r2SCAN on r2SCAN+rVV10 geometries gives a C atom (in CH3; bonded to 3 H, and to Si of the surface; 1.9 Å above the adsorbate-free surface's top heavy atom) of reacted GaMe3 (split into CH3Ga (on Ni and Si) and 2 × CH3 (on Si)) on bare NiSi(010), in the setting Pnma, whose b is the shortest axis (coverage 0.89 per nm²) (remark: the thin slab distorts; the surface is metastable, as it has a lower form; other products may be lower) a Bader atomic charge q(C) in the electronic ground state of -0.67 e, a net Bader charge of the core-ionized carbon atom, core-hole charge included of -1.42 e and a gain in QTAIM electron population of the adsorbate due to the core hole (exaggerates the charge transfer) of 0.48. PBEsol on r2SCAN geometries gives an extra Cu atom in amorphous SiO2 of low density (charge +2, Fermi level at mid-gap, mean over cells' lowest sites) (remark: not checked against measurements; the glass is a bond-switching model) an E_sol vs. bulk Cu of 5.44 eV and a dissolution energy with respect to a free Cu atom of 1.36 eV. LAK on r2SCAN geometries predicts that an In atom (bonded to 5 O at 2.03 to 2.35 Å) in amorphous In-Zn oxide (In:Zn = 1:2) (defect-free, quenched sample 2) (remark: such values missed their lab check, which had only other elements; a learned potential made the glass) has a ¹¹⁵In NMR quadrupolar coupling parameter C_Q of 257 MHz. r2SCAN gives Ga on Si's site in β-Si3N4 in P63/m (in its lowest form at each charge) (remark: not checked against measurements) a relaxation volume ΔV_rel of the 0 charge state of 6.6 Å^3. ωB97M-V//ωB97X-D3(BJ) predicts that the gas-phase dissociation BiO⁻ → Bi⁻ + O (remark: not checked against measurements) has a 0 K dissociation energy of 3.66 eV. PBEsol gives Cu/Ru(0001) (single adatom, 3% biaxial compression) (remark: the same calculation in r2SCAN+rVV10 missed its lab check on metal adatoms) an adsorption energy referenced to the isolated gas-phase atom (negative if bound) of -3.547 eV. transition-state theory with Eckart tunneling on ωB97M-V//ωB97X-D3(BJ) gives the gas-phase abstraction Ru(cymene)(chd) + H → Ru(cyclo[C(CH(CH2)(CH3))CHCHC(CH3)CHCH])(chd) + H2 (chd: 1,3-cyclohexadiene, cymene: p-cymene) (remark: not checked against measurements) a log10 P_rxn (per collision, T = 100 °C, high-pressure limit) of -7.6, a log10 P_rxn (per collision, T = 200 °C, high-pressure limit) of -6.5, a log10 P_rxn (per collision, T = 300 °C, high-pressure limit) of -5.8 and a log10 P_rxn (per collision, T = 400 °C, high-pressure limit) of -5.3. LAK + defect scattering theory predicts that W at the Si position in dinickel silicide in Pnma (remark: not checked against measurements) has a Tr(Δρ0)/(3c) (c → 0) of 36.4 μΩ cm per at.%. a mean-field microkinetic model on RPBE//rev-vdW-DF2 (worse than guessing on published processes) predicts that thermal ALD of NiAl with Ni(1,4-diisopropyl-1,4-diazabutadiene)2, Al(CH₃)₂Cl and H₂ dosed in that order onto the (110) face of NiAl terminated by both aluminum and nickel (doses: 10 Pa for 2 s then 100 Pa for 10 s then 100 Pa for 10 s, with 5 s purges, iPr-dad: 1,4-diisopropyl-1,4-diazabutadiene) (remark: this model missed its lab check; the model has no sink for the precursor's carbon, so any that stays limits growth; no growth of NiAl, with solid C favoured; that may be false, as this functional puts deposition too far uphill) has a net growth per cycle (GPC) of Al at 300 °C of 0.00 atoms/nm² and a net growth per cycle (GPC) of Ni at 300 °C of 0.00 atoms/nm². HSE06 gives polar orthorhombic (Pca21) HfO2 with Lu on 3.12% of the cation sites and Nb on 3.12% of the cation sites (stress-free, one quasi-random Hf30LuNbO64 cell) (remark: not checked against measurements) an a of 5.249 angstrom, a b of 5.036 angstrom and a c of 5.065 angstrom. rev-vdW-DF2//r2SCAN+rVV10 predicts that the reaction GeH4 → GeH3* + H* (with the H going to the surface's O, opening one of the surface's Si-O bonds) on amorphous SiO₂ with 4.1×10¹⁴ OH/cm² (lateral cell area: 1.45 nm²) (remark: not checked against measurements; one patch of a glass that a learned potential made; the reference surface relaxed to a lower form; the slab has a lower form) has a reaction energy with the products still adsorbed, referenced to the separated reactants of 0.55 eV. HSE06 predicts that Cu in an interstitial position in monoclinic hafnium dioxide (charge +2, spin 1/2, about Ci symmetry, nucleus: Cu with 4 O at 1.90 to 1.91 Å and 2 Hf at 2.55 Å, part of the defect and with the most spin) (remark: not checked against measurements) has a ⁶³Cu quadrupole coupling constant CQ of 17.7 MHz and an asymmetry parameter of the electric-field-gradient (EFG) tensor of 0.10. rev-vdW-DF2 gives an adlayer of atomic F on Si-terminated CoSi2(111) (1.12 nm² cell) (remark: the surface itself rearranges; lies above a mixture of thinner and denser layers in rev-vdW-DF2; the thin slab's top layer has slid) a Φ(θ = 9.0 nm⁻²) of 6.95 eV, an average Bader charge per adsorbate at a coverage of 9.0 nm⁻² of -0.84 e, a Φ(θ = 9.9 nm⁻²) of 6.90 eV, an average Bader charge per adsorbate at a coverage of 9.9 nm⁻² of -0.84 e, a Φ(θ = 11.7 nm⁻²) of 6.96 eV and an average Bader charge per adsorbate at a coverage of 11.7 nm⁻² of -0.83 e. rev-vdW-DF2 gives the band of the rock of CH3 bonded to Si (mixed with the wag of SiH2 bonded to C and Si; the higher in wavenumber of 2 such; 2 modes per cell) at the reacting site before the step SiH2CH3* → SiH* + CH4(g) (at two bonded surface atoms (Si-SiH2CH3 and Si-H)) on H/Si(110) (H-capped everywhere but the reacting site) (lateral cell size 1.3 nm²) an intensity-weighted mean harmonic frequency of 847 cm⁻¹. r2SCAN + transition-state theory with a kT/h prefactor gives normal Ga-O bond near the interface of a-HfO₂ on a-InGaZn₄O₇ (2.1 Å into the amorphous InGaZn4O7 from interface 1, total charge 0, reaction: Ga-O + H2 → Ga-H + H-O) (remark: one path at one site in one model; the products have a lower arrangement; not checked against measurements) a log10(k_rev/s⁻¹) with zero-point energy correction at 125 °C of 10.3 and a log10(k_rev/s⁻¹) with zero-point energy correction at 400 °C of 11.6. RPBE gives 4-atom W nucleus on an Ag(111) substrate (best structure from the search, no reaction with the substrate) (remark: the same calculation in r2SCAN+rVV10 missed its lab check; rests on an intact structure that is metastable against reacting with the surface) an energy required to detach a single atom from the cluster onto the bare surface as an isolated adatom of 3.47 eV. r2SCAN+rVV10 with PBEsol's Born charges and ε∞ predicts that SrHfO₃ perovskite ((001) film, -1% epitaxial strain, P21/m phase, pseudocubic a ≤ b, monodomain, at constant strain and T = 0 K) (remark: not checked against measurements) has a through-thickness large-signal dielectric constant κ for a ±1 MV/cm field swing of 28.8, an induced polarization along the film normal at E = 1 MV/cm of 2.46 μC/cm2 and a dielectric energy storage density under a field of 1 MV/cm perpendicular to the film of 1.23 J/cm³. optB88-vdW//rev-vdW-DF2 gives tetragonal MoSi₂(112) slab with Si termination and a NH₃ adsorbate layer (simulation cell of 1.24 nm² in the surface plane) (remark: not checked against measurements) a mean adsorption energy (per adsorbate, negative for favorable adsorption) at a surface density of 0.8 nm⁻² of -0.91 eV, a mean adsorption energy (per adsorbate, negative for favorable adsorption) at a surface density of 3.2 nm⁻² of -0.61 eV and a mean adsorption energy (per adsorbate, negative for favorable adsorption) at a surface density of 4.8 nm⁻² of -0.48 eV. PBEsol ΔSCF on r2SCAN+rVV10 geometries gives an O atom (bonded to Ru) of intact adsorbed RuO4 on adsorbate-free W(110) (adsorbate coverage of 0.88 per nm²) (remark: its lab check passed, but had no case like this; partly dissociated, with a bond stretched by over 18%; at best metastable, as a reacted form is lower; a charge-transfer final state, so the main line may lie higher) an O 1s core-level binding energy relative to EF (calibrated against one experimental peak) of 530.20 eV. r2SCAN + T-matrix and Boltzmann transport predicts that Li on Al's site in α-Al2O3 in R-3c (charge -2, no free-carrier scattering, averaged over directions) (remark: this method missed its lab check on dopants that give free carriers; the defect's scattering is probably a little low) has a defect concentration for a 10% reduction in lattice thermal conductivity at 300 K of 9.1e+19 cm^-3. optB88-vdW//rev-vdW-DF2 predicts that the dissociation step AlH(N(CH₃)₃)(ad) → AlH(ad) + N(CH₃)₃(ad) on the Pt(111) slab (remark: this method puts whole depositions too far uphill; a pose with a barely broken bond is lower) has a reaction energy relative to isolated adsorbed species, without coadsorbate interactions of -0.13 eV. HSE06 at r2SCAN's lattice gives the H-H pair (Hᵢ–Hᵢ) in monoclinic zirconium oxide (C1-symmetric defect with net charge 0) a H–H bond length at the defect of 0.747 angstrom. r2SCAN+rVV10 predicts that the reaction 1/2 Cl2(g) → Cl(surface) on Cl-covered Cu(110) at a coverage of 8.4 Cl atoms/nm², starting from the clean surface (lateral cell area of 0.72 nm²) (remark: this method missed its lab check) has an average reaction energy from zero to this coverage of -2.33 eV and a coverage-averaged reaction energy, 5.6 nm⁻² → this coverage of -1.83 eV. scalar-relativistic Hartree-Fock gives an isolated system of one neutral rubidium atom and one neutral strontium atom (spin treatment: unrestricted, state: lowest found) (remark: unlike r2SCAN's) a difference between the numbers of majority- and minority-spin electrons at 0.45 Å of 3, a difference between the numbers of majority- and minority-spin electrons at 1.1 Å of 5 and a difference between the numbers of majority- and minority-spin electrons at 1.2 Å of 5. RPBE gives diffusion of the Si vacancy along the (101) twin boundary in C54 TiSi2 (axes labelled shortest to longest as a, b, c) (remark: not checked against measurements) a migration energy along [010] of 1.41 eV, a migration energy along [-101] of 0.75 eV, a lowest-direction migration energy relative to bulk of 0.35 eV and a migration barrier in the easiest direction minus the bulk's, plus the segregation energy of -0.94 eV. r2SCAN-D4//ωB97X-D3(BJ) gives the gas-phase ion-pair formation e⁻ + SiMe2F(NHSiMe3) → SiMe2(NHSiMe3)⁺ + F⁻ + e⁻ (remark: not checked against measurements) a thermodynamic energy threshold E_thr at 0 K of 9.01 eV. HISS + transition-state theory with a kT/h prefactor predicts that normal Ga-O bond near the interface of a-HfO₂ on a-InGaZnO₄ (1.4 Å into the amorphous InGaZnO4 from interface 1, total charge 0, reaction: among the atoms of Ga-O + HF, a step that breaks Ga-O, In-O, In-O, In-O, In-F, In-O, In-O, Zn-O, Zn-O, O-Hf, O-Hf and Hf-O and forms Ga-F, Ga-O, Ga-O, Ga-O, In-O, In-O, In-O, In-O, Zn-O, O-Hf, Hf-O, Hf-O and Hf-H) (remark: one path at one site in one model; a more direct path may be much lower; may include a change elsewhere in the stack; not checked against measurements) has a log10 kf (kf in s⁻¹, ZPE-corrected) at 125 °C of -4.5 and a log10 kf (kf in s⁻¹, ZPE-corrected) at 400 °C of 2.8. PBE0-D3(BJ) gives gaseous H2O2 a dipole moment μ of 1.78 D, a HOMO eigenvalue of -8.29 eV, a theoretical H-L gap of 7.99 eV, a ZPE of 71.0 kJ mol⁻¹ and an entropy S°(T) at T = 298 K of 232 J/(mol K). ωB97X-D3(BJ) gives gaseous SnH2(thf) (name: dihydrido(tetrahydrofuran)tin) a net Hirshfeld charge on the Sn atom of 0.08 e, a minimum Hirshfeld atomic charge among terminal H atoms on the central Sn of -0.16 e, a highest Hirshfeld charge on a terminal H atom bonded to the central Sn of -0.15 e and a Hirshfeld charge on the tetrahydrofuran ligand of 0.23 e. ωB97X-D3(BJ) gives the product complex of the gas-phase oxygen transfer MoO2Cl2 + CO → MoOCl2 + CO2 (singlet) (remark: spin-contaminated) a ΔS with respect to the free reactants at 298 K and 1 bar of -109.8 J/(mol K), a length of the additional O–O bond between the two reactants of 2.32 angstrom, an O–O Mayer bond order (additional bond between the reactants) of 0.21, a sum of Hirshfeld charges on the atoms of the first reactant of -0.27 e and a magnitude of the net spin population on the first reactant's atoms of 0.00. rev-vdW-DF2 predicts that the dissociation of adsorbed MoOF into adsorbed MoF and O on C-precovered Mo(110) (8.9 C atoms per nm²) (simulation cell of 1.12 nm² in the surface plane) (remark: this method puts whole depositions too far uphill; the surface itself rearranges; the layer rearranges into a higher form than its reference, and a lower one may exist; an adsorbed state may be short-lived; the layer has a lower arrangement that the search missed; may include a further rebuilding of the surface) has a reaction energy relative to isolated adsorbed species, without coadsorbate interactions of -0.89 eV. PBE0-D3(BJ) predicts that gaseous W(NtBu)2(NEtMe)2 has a shortest centre–ligand W–N bond length of 1.757 angstrom, a r_max(W–N), central atom to ligand of 1.961 angstrom, an intrinsic atomic orbital (IAO) charge of the central W atom of 1.48 e and a Bader partial charge on the W centre of 2.55 e.